formula & space group & method & incompressibility [GPa] & observed \\
\hline
As3 Cs1 Si21 & P$\bar{3}$1m & DFT-r2SCAN & 65 & - \\
B2 O4 Ra1 & C2/m & r²SCAN+rVV10 & 87 & - \\
CaNi3O6 & R-3 & r²SCAN+U & 120 & - \\
ordered Hf$_{0.75}$Zr$_{2.25}$O & R32 & DFT-r2SCAN & 145 & - \\
Ga4 Ge2 K1 Ni1 & P4/mmm & DFT-r2SCAN & 64 & - \\
Nd4O5Se & P-3m1 & DFT-r2SCAN & 122 & - \\
Al7 As6 Li1 Se2 & Pmc2$_{1}$ & r²SCAN+rVV10 & 64 & - \\
ilmenite-type LiTaO$_{3}$ & - & r²SCAN+rVV10 & 98 & LiTaO3 (R3c): bulk modulus 124.6 GPa (single crystal, 298 K, constant E, Reuss value from measured single-crystal elastic constants) \\
B3 Re1 & P$\bar{6}$m2 & DFT-r2SCAN & 335 & - \\
Mn1 Rh1 Sb1 & P4/nmm & DFT-r2SCAN & 98 & - \\
Mo2 Nb2 O11 & P2$_{1}$2$_{1}$2 & DFT-r2SCAN & 132 & - \\
OsSiAsP & Pnma & DFT-r2SCAN & 171 & - \\
As16 S16 Sc1 Ta24 & Pm & DFT-r2SCAN & 86 & - \\
Ca8 Cu7 F32 Pb1 & P1 & r²SCAN+U & 80 & - \\
Cu3 Ga4 Se8 & P1 & r²SCAN+rVV10 & 57 & - \\
Cu1 Mg4 O5 & C2/m & r²SCAN+U & 168 & - \\
NiPtSiP2Se & Pca21 & r²SCAN+rVV10 & 155 & - \\
ZnAl3SnN5 & I-4 & DFT-r2SCAN & 183 & - \\
O6 Pb3 U1 & C2/c & DFT-r2SCAN & 43 & - \\
KIr2B2 & I4/mmm & DFT-r2SCAN & 74 & - \\
NaPb2BiSe4 & C2/m & r²SCAN+rVV10 & 43 & - \\
ordered Ga$_{1.5}$Al$_{0.5}$O$_{3}$ & Pna2$_{1}$ & r²SCAN+rVV10 & 208 & - \\
Al7 As9 B1 Fe1 O36 & C2 & r²SCAN+U & 38 & - \\
B6 Er2 Rh1 & Pbam & DFT-r2SCAN & 205 & - \\
Al2 Ru1 & I4/mmm & DFT-r2SCAN & 185 & - \\
Ba1 La1 S2 & R$\bar{3}$m & DFT-r2SCAN & 62 & - \\
Cu3 Hf1 O4 & C2/m & DFT-r2SCAN & 92 & - \\
RbAc6P5Te2 & R-3m & DFT-r2SCAN & 51 & - \\
Be4 N2 S1 & Fd$\bar{3}$m & r²SCAN+rVV10 & 177 & - \\
Be1 Ni2 Si1 & Fm$\bar{3}$m & DFT-r2SCAN & 218 & - \\
Na2 O11 Ti6 & C2/m & DFT-r2SCAN & 124 & - \\
Ni3 Ti1 & P6$_{3}$/mmc & DFT-r2SCAN & 214 & - \\